Simulation summary

We ran DFT-r2SCAN on Pb2CoSbO6 in Fm-3m (remark: doubtful: the cells may be in different spin or electronic states, so their differences needn't come from the stated change) and found that its volume is 13 Å³/atom. When As₂Au₂BaPb in P-3m1 (+1.6% (11-20) biaxial strain, out-of-plane dimension fixed) is calculated with MVS, the density of states within about 0.2 eV of the Fermi level is 0.129 states/eV per atom.